DFT (r2SCAN) gives melt-quenched amorphous Ta–Ba–Si–Zr–O (16.9 at.% Ta, 7.6 at.% Ba, 5 at.% Si, 3.6 at.% Zr and 66.9 at.% O) (remark: a learned potential made the glass) a total dielectric constant (electronic + ionic) of 14.1. r²SCAN+rVV10 gives melt-quenched amorphous Ti–La–Zr–O (17.9 at.% Ti, 14.7 at.% La, 3.2 at.% Zr and 64.2 at.% O) (remark: a learned potential made the glass) a density of 5.143 g/cm³, a Young's modulus (Y) of 99.5 GPa, a mean cation coordination number of 6.33, a mean nearest-neighbour bond distance of 2.226 Å and an energy of formation of -3.58 eV per atom. r²SCAN+rVV10 gives melt-quenched amorphous GeSeS (atomic ratio Ge:Se:S = 44:33:23) (remark: a learned potential made the glass) a density of 4.118 g/cm³, a Young's modulus (Y) of 27.5 GPa, a mean coordination of 2.85, a mean nearest-neighbour bond distance of 2.390 Å and an energy of formation of -0.179 eV per atom. DFT (r2SCAN) gives melt-quenched amorphous Hf–Al–Si–O–N (17.4 at.% Hf, 12.1 at.% Al, 8.3 at.% Si, 47.9 at.% O and 14.3 at.% N) (remark: a learned potential made the glass) a total dielectric constant (electronic + ionic) of 12.9. DFT (r2SCAN) predicts that melt-quenched amorphous Ti–La–Si–O (17.4 at.% Ti, 9.1 at.% La, 8.4 at.% Si and 65.2 at.% O) (remark: a learned potential made the glass) has a total dielectric constant (electronic + ionic) of 19.2. DFT (r2SCAN) predicts that melt-quenched amorphous Al–La–O (25.2 at.% Al, 14.8 at.% La and 60 at.% O) (remark: a learned potential made the glass) has a total dielectric constant (electronic + ionic) of 15.1. r²SCAN+rVV10 predicts that amorphous Ge50Ti31Si19 oxide (remark: a learned potential made the glass) has a density of 3.402 g/cm³, a Young's modulus (Y) of 59.7 GPa, a mean cation coordination number of 4.30, a mean nearest-neighbour bond distance of 1.762 Å and an energy of formation of -2.42 eV per atom. r²SCAN with HSE06's shift predicts that melt-quenched amorphous Hf–Zr–Si–O–N (27.2 at.% Hf, 6 at.% Zr, 2.1 at.% Si, 53.1 at.% O and 11.7 at.% N) (remark: a learned potential made the glass) has a calculated optical band gap (Tauc) of 4.15 eV and a n(633 nm) of 2.209. r²SCAN+rVV10 predicts that melt-quenched amorphous Zr–Hf–Si–O (27 at.% Zr, 4.7 at.% Hf, 1.7 at.% Si and 66.7 at.% O) (remark: a learned potential made the glass) has a density of 6.062 g/cm³, a Young's modulus (Y) of 148 GPa, a mean cation coordination number of 6.61, a mean nearest-neighbour bond distance of 2.122 Å and an energy of formation of -3.64 eV per atom. r²SCAN+rVV10 predicts that melt-quenched amorphous La–Y–Sr–O–N (24.4 at.% La, 16.3 at.% Y, 4.5 at.% Sr, 33.4 at.% O and 21.4 at.% N) (remark: a learned potential made the glass) has a density of 5.591 g/cm³, a Young's modulus (Y) of 76.3 GPa, a mean cation coordination number of 5.44, a mean nearest-neighbour bond distance of 2.426 Å and an energy of formation of -2.69 eV per atom. r²SCAN+rVV10 gives amorphous Hf73La21Ti6 oxide (remark: a learned potential made the glass) a density of 8.360 g/cm³, a Young's modulus (Y) of 132 GPa, a mean cation coordination number of 6.49, a mean nearest-neighbour bond distance of 2.190 Å and an energy of formation of -3.73 eV per atom. r²SCAN+rVV10 gives melt-quenched amorphous Ta–Al–Ba–O (20.2 at.% Ta, 8.8 at.% Al, 3.6 at.% Ba and 67.4 at.% O) (remark: a learned potential made the glass) a density of 6.483 g/cm³, a Young's modulus (Y) of 85.5 GPa, a mean cation coordination number of 5.61, a mean nearest-neighbour bond distance of 2.075 Å and an energy of formation of -3.12 eV per atom.